DFT results

1. AgAlSeS in Cc: HSEsol volume per atom 22.3 Å^3/atom
2. LaSc₁₅Mo₈O₄₈ in Fmm2: r2SCANh calculated Eg (with SOC) 2.90 eV, ρ 4.59 g/cm^3, decomposition energy (negative if stable) 82 meV per atom
3. La₄Mg in I4/mmm, (103) surface plane: r2SCAN surface formation energy 0.79 J/m2
4. CuAu-type In₀.₅Ga₀.₅As, (110) surface plane: r2SCAN surface formation energy 0.77 J/m2
5. Y₂SiP in Cmcm: optB86b-vdW volume per atom 22.1 Å^3/atom
6. ordered InTe₀.₅S₂.₅ in P1: r2SCAN ρ 3.71 g/cm^3, decomposition energy (negative if stable) 99 meV per atom, cohesive energy (E_coh) 3.11 eV/atom
7. rock-salt LuS: r2SCAN B0 111 GPa
8. Sn₅Te₆ in R3̄m, neutral tellurium vacancy, Te-rich growth conditions: r2SCAN+rVV10 formation energy E_f 1.19 eV
9. La₂Ni₁₅Cu₂ in R3̄m: r2SCAN volume per atom 12.8 Å^3/atom
10. NaC₃ON₃ in Pbca: r2SCAN+rVV10 volume per atom 14.2 Å^3/atom
11. La₂Sn₂O₇ pyrochlore, (211) surface plane: r2SCAN (remark: may be polar) surface formation energy 1.77 J/m2
12. YAsTe in Pnma: derived from HSE06, and from the study of doping limits (r2SCAN+rVV10, against HSE06's band edges) separation of the n-type and p-type Fermi-level pinning energies 1.57 eV